Simulation summary

Q: What does r²SCAN give for WGe$_2$(001) surface [Pnma] (top layer Ge, then Ge)?
A: The surface energy per unit area is 1.88 J m-2.

Task: estimate the r²SCAN result for Cr$_2$BaAs$_2$(103) surface [I4/mmm] (top layer Cr, then As).
Answer: surface energy per unit area 0.74 J m-2

Q: What does r2SCAN+rVV10 give for KLi$_2$O$_3$H$_3$(10$\bar{1}$) surface [P2$_1$/m] (top layer H, then KH)?
A: The surface energy per unit area is 0.40 J m-2.

Q: What does r²SCAN give for the (011) surface of Y3TaO7 [C2221] (ending in 2 O over O)?
A: The surface energy per unit area is 0.96 J m-2.

Q: What does r²SCAN give for PdK$_2$S$_8$O$_{26}$(001) surface [P$\bar{1}$] (top layer O, then O and K)?
A: The surface energy per unit area is 0.09 J m-2.

Q: What does r²SCAN give for the (10-1) surface of Y6PtSe5 [C2/m] (ending in Y over Y4PtSe5)?
A: The surface energy per unit area is 0.74 J m-2.

Q: What does r²SCAN give for Al$_8$ZnNi$_6$(10$\bar{1}$0) surface [R$\bar{3}$] (top layer Al8ZnNi6, then Al8ZnNi6)?
A: The surface energy per unit area is 1.83 J m-2.

Task: estimate the r²SCAN result for the (023) surface of SrGa2S4 [Cccm] (ending in half a plane of Ga2S2 over S).
Answer: surface energy per unit area 0.55 J m-2

Task: estimate the r2SCAN+U result for BaNi$_2$P$_2$O$_8$(0001) surface [R$\bar{3}$] (top layer half a plane of Ba, then O).
Answer: surface energy per unit area 0.74 J m-2

Q: What does r²SCAN give for the (100) surface of CoSn3 [Cmce] (ending in 2 Sn over Co)?
A: The surface energy per unit area is 0.48 J m-2.

Task: estimate the r²SCAN result for K$_3$NpO$_4$(OH)$_2$·2H$_2$O(001) surface [P2$_1$/c] (top layer O$_2$H, then H).
Answer: surface energy per unit area 0.46 J m-2

Task: estimate the r²SCAN result for the (100) surface of LiRhGa2 [Fm-3m] (ending in half a plane of Ga over LiRh).
Answer: surface energy per unit area 1.21 J m-2

Task: estimate the r²SCAN result for Cu$_2$AgAsS$_4$(102) surface [I$\bar{4}$2m] (top layer S, then AgCu$_2$AsS$_2$).
Answer: surface energy per unit area 0.38 J m-2

Task: estimate the r²SCAN result for normal spinel Ga$_2$MgO$_4$(110) surface (top layer half a plane of Ga, then O).
Answer: surface energy per unit area 1.70 J m-2

Q: What does r2SCAN+rVV10 give for TaS$_3$(20$\bar{1}$) surface [C2/m] (top layer S, then S and Ta)?
A: The surface energy per unit area is 0.43 J m-2.

Q: What does r²SCAN give for Sc$_5$SiS$_5$(001) surface [C2/m] (top layer half a plane of S, then ScS)?
A: The surface energy per unit area is 0.86 J m-2.

Task: estimate the r²SCAN result for the (11-20) surface of wurtzite BAs [P63mc] (ending in BAs over BAs).
Answer: surface energy per unit area 1.32 J m-2

Q: What does r²SCAN give for the (112) surface of Sr2MgAu4Al3 [P-4m2] (ending in Al over Au)?
A: The surface energy per unit area is 0.83 J m-2.

Q: What does r²SCAN give for IrSb$_2$(100) surface [P2$_1$/c] (top layer Sb, then Ir)?
A: The surface energy per unit area is 1.19 J m-2.

Q: What does r²SCAN give for LaGeS$_3$(001) surface [P2$_1$/c] (top layer S, then GeS)?
A: The surface energy per unit area is 0.51 J m-2.

Q: What does r2SCAN+rVV10 give for Te$_2$SO$_7$(100) surface [Pmn2$_1$] (top layer O, then Te)?
A: The surface energy per unit area is 0.76 J m-2.

Q: What does r²SCAN give for the TmNiGa4 (100) surface [Cmcm, No. 63] (outermost layer TmNiGa4, subsurface TmNiGa4)?
A: The surface energy per unit area is 1.23 J m-2.

Q: What does r²SCAN give for CoSbS(110) surface [P2$_1$3] (top layer half a plane of S, then Co)?
A: The surface energy per unit area is 1.26 J m-2.

Task: estimate the r2SCAN+U result for the (100) surface of Ba2CoGe2O7 [P-421m] (ending in O over Ba).
Answer: surface energy per unit area 1.04 J m-2

Task: estimate the r2SCAN+rVV10 result for Cr$_3$GaZn$_2$Te$_8$(10$\bar{1}$1) surface [R$\bar{3}$m] (top layer half a plane of Cr, then Zn).
Answer: surface energy per unit area 0.70 J m-2

Task: estimate the r²SCAN result for the (100) surface of SrMg4Ge2 [P42/mnm] (ending in half a plane of Sr over Mg).
Answer: surface energy per unit area 0.92 J m-2

Q: What does r²SCAN give for SrGeO$_3$(011) surface [P$\bar{1}$] (top layer Sr (out of SrO$_2$), then O, 2 O (out of GeO$_3$), O, SrGe, GeO (out of GeO$_3$), O, Sr, 2 O (out of SrO$_2$) and Ge$_2$O$_2$)?
A: The surface energy per unit area is 0.84 J m-2.

Task: estimate the r²SCAN result for V$_2$TaB$_6$(10$\bar{1}$0) surface [P6/mmm] (top layer VB$_2$, then TaB$_2$).
Answer: surface energy per unit area 2.97 J m-2

Task: estimate the r2SCAN+rVV10 result for TlSbTe$_2$(10$\bar{1}$4) surface [R$\bar{3}$m] (top layer Te, then TlSb).
Answer: surface energy per unit area 0.32 J m-2

Task: estimate the r²SCAN result for the (101) surface of SrRu2Ge2 [I4/mmm] (ending in half a plane of Sr over Ru).
Answer: surface energy per unit area 1.74 J m-2

Q: What does r²SCAN give for GdP$_5$(100) surface [P2$_1$/m] (top layer half a plane of Gd, then 3 P, 2 P, 2 P, 3 P, 2 Gd and 3 P)?
A: The surface energy per unit area is 0.71 J m-2.

Task: estimate the r²SCAN result for Ruddlesden–Popper Ru$_3$Sr$_4$O$_{10}$(100) surface [Cmce] (top layer O, then Sr).
Answer: surface energy per unit area 0.71 J m-2